DFT results

## Ba6SiGeI4 in Fdd2
SevenNet-0 (machine-learned potential) results
bulk modulus B0: 25 GPa

## Cu2TlSe2 in I4/mmm, (101) face, 11.0 Å film
GGA-PBEsol results
electronic DOS in a window of about ±0.2 eV centered on the Fermi energy: 0.436 states/eV per atom